## triclinic C11H11N5O5 in P-1, no. 2
r²SCAN+rVV10 results
average QTAIM charge of C: 0.55 e
average QTAIM charge of H: 0.34 e
average QTAIM charge of O: -0.95 e
average QTAIM charge of N: -0.99 e